First-principles data

tetragonal HfZrAuAg (space group P4mm), (110)-oriented surface, 12.2 Å film / HSE / work function 4.32 eV